monoclinic Sr<sub>2</sub>CdO<sub>2</sub>I<sub>2</sub> in C2/m by r²SCAN+rVV10 -> v<sub>t</sub> (polycrystal) 1.832 km s⁻¹, Debye temperature from elastic constants 207.2 K
tetragonal Fe<sub>9</sub>Co<sub>2</sub>Mn in P4/mmm by DFT-r2SCAN -> v<sub>t</sub> (polycrystal) 3.312 km s⁻¹, Debye temperature from elastic constants 483.2 K
Rb2AuCuSe2 in C2/m by SG4 -> v<sub>t</sub> (polycrystal) 1.181 km s⁻¹, Debye temperature from elastic constants 121.2 K
monoclinic SrY<sub>2</sub>Se<sub>4</sub> in P2/m by DFT-PBEsol -> v<sub>t</sub> (polycrystal) 2.414 km s⁻¹, Debye temperature from elastic constants 258.7 K
orthorhombic LaLuO<sub>3</sub> in Imma by DFT-r2SCAN -> v<sub>t</sub> (polycrystal) 2.930 km s⁻¹, Debye temperature from elastic constants 396.5 K
hexagonal BaCo<sub>3</sub>Ni<sub>2</sub> in P6/mmm by DFT-PBEsol -> v<sub>t</sub> (polycrystal) 2.012 km s⁻¹, Debye temperature from elastic constants 276.9 K
hexagonal LaFe<sub>2</sub>Si in P6<sub>3</sub>/mmc by DFT-HSE06 (remark: doubtful: the cell isn't fully relaxed) -> v<sub>t</sub> (polycrystal) 2.512 km s⁻¹, Debye temperature from elastic constants 306.7 K
V2RhPt in Cmmm by DFT-PBEsol -> v<sub>t</sub> (polycrystal) 3.309 km s⁻¹, Debye temperature from elastic constants 460.5 K
orthorhombic Mo<sub>2</sub>RuNiSi<sub>2</sub> in Ima2 by MACE-MPA-0 (machine-learned potential) -> v<sub>t</sub> (polycrystal) 2.859 km s⁻¹, Debye temperature from elastic constants 384.1 K
La2AsSe in Fmmm by PET-OMat-S (machine-learned potential) -> v<sub>t</sub> (polycrystal) 2.366 km s⁻¹, Debye temperature from elastic constants 255.1 K
tetragonal CoCu<sub>5</sub>Ni<sub>2</sub> in I4/mmm by DFT-r2SCAN -> v<sub>t</sub> (polycrystal) 2.679 km s⁻¹, Debye temperature from elastic constants 399.8 K
triclinic Li<sub>2</sub>SnI<sub>4</sub> in P1, P1 chemical order, 62% hetero-pairs by PET-OMAD-S+D3(BJ) (machine-learned potential) -> v<sub>t</sub> (polycrystal) 1.303 km s⁻¹, Debye temperature from elastic constants 139.4 K
Sc6AlGaO in P42/mmc by SevenNet-0 (machine-learned potential) -> v<sub>t</sub> (polycrystal) 2.902 km s⁻¹, Debye temperature from elastic constants 368.0 K
trigonal In<sub>4</sub>Al<sub>2</sub>PAs<sub>5</sub> in P3m1 by DFT-PBEsol -> v<sub>t</sub> (polycrystal) 2.481 km s⁻¹, Debye temperature from elastic constants 278.6 K
monoclinic Sc<sub>2</sub>Pd<sub>4</sub>ZnIn in C2 by PET-OMAD-S (machine-learned potential) -> v<sub>t</sub> (polycrystal) 1.837 km s⁻¹, Debye temperature from elastic constants 244.2 K
K2MgCl2I2 in I4/mmm by DFT (LDA) -> v<sub>t</sub> (polycrystal) 1.855 km s⁻¹, Debye temperature from elastic constants 200.0 K
cubic Ni<sub>2</sub>MnSb in Pm-3m by PET-OMat-S (machine-learned potential) -> v<sub>t</sub> (polycrystal) 1.763 km s⁻¹, Debye temperature from elastic constants 244.3 K
orthorhombic Cu<sub>2</sub>HgGeSe<sub>3</sub>Te in Amm2 by PET-MAD-S 1.6 (machine-learned potential) -> v<sub>t</sub> (polycrystal) 1.831 km s⁻¹, Debye temperature from elastic constants 210.2 K
tetragonal FeNi<sub>5</sub> in P4/mmm by DFT-PBEsol -> v<sub>t</sub> (polycrystal) 3.395 km s⁻¹, Debye temperature from elastic constants 515.0 K
orthorhombic Na<sub>2</sub>PdS<sub>2</sub> in Cmc2<sub>1</sub> by DFT-PBEsol -> v<sub>t</sub> (polycrystal) 2.132 km s⁻¹, Debye temperature from elastic constants 263.3 K
tetragonal MnCuNi<sub>2</sub>Al<sub>4</sub> in P4/mmm by DFT-PBEsol -> v<sub>t</sub> (polycrystal) 3.533 km s⁻¹, Debye temperature from elastic constants 508.4 K
tetragonal SrMnAs in P4/nmm, 4.5 GPa by DFT-HSE06 (remark: doubtful: it relaxed to a cell whose proportions differ from the given one's by over 8%) -> v<sub>t</sub> (polycrystal) 2.767 km s⁻¹, Debye temperature from elastic constants 324.0 K
RhCu5 in P2/m by DFT-PBEsol -> v<sub>t</sub> (polycrystal) 2.543 km s⁻¹, Debye temperature from elastic constants 373.8 K, spin polarization P close to the Fermi level -2.10 %
monoclinic Mg<sub>3</sub>Y<sub>2</sub>LuN<sub>3</sub>O<sub>3</sub> in C2/m, lattice fixed to that of Mg<sub>3</sub>LuSc<sub>2</sub>N<sub>3</sub>O<sub>3</sub> by DFT-r2SCAN -> v<sub>t</sub> (polycrystal) 4.983 km s⁻¹, Debye temperature from elastic constants 740.0 K
tetragonal SrAg<sub>6</sub>Si<sub>2</sub> in P4/mmm, lattice fixed to that of CaAg<sub>6</sub>Si<sub>2</sub> by DFT-HSE06 (remark: doubtful) -> v<sub>t</sub> (polycrystal) 2.236 km s⁻¹, Debye temperature from elastic constants 280.9 K
TaNbAl6 in Amm2 by PET-OMAD-S (machine-learned potential) -> v<sub>t</sub> (polycrystal) 3.857 km s⁻¹, Debye temperature from elastic constants 507.9 K
CoRh4 in I4/m by DFT-PBEsol -> v<sub>t</sub> (polycrystal) 3.586 km s⁻¹, Debye temperature from elastic constants 505.2 K
KHSe in P21/m by DFT-PBEsol -> v<sub>t</sub> (polycrystal) 1.492 km s⁻¹, Debye temperature from elastic constants 170.8 K
RbKS in Pnma by DFT-PBEsol -> v<sub>t</sub> (polycrystal) 1.929 km s⁻¹, Debye temperature from elastic constants 202.7 K
trigonal Mg<sub>3</sub>SeTe<sub>2</sub> in P-3m1 by DFT-r2SCAN -> v<sub>t</sub> (polycrystal) 2.810 km s⁻¹, Debye temperature from elastic constants 319.9 K
hexagonal ZrCo<sub>7</sub> in P-6m2, lattice fixed to that of TiCo<sub>7</sub> by DFT-PBEsol -> v<sub>t</sub> (polycrystal) 3.104 km s⁻¹, Debye temperature from elastic constants 470.3 K
Nb3W4Mo in I4/mmm, I4/mmm order with 50% unlike pairs by PET-OMat-S (machine-learned potential) -> v<sub>t</sub> (polycrystal) 2.397 km s⁻¹, Debye temperature from elastic constants 313.3 K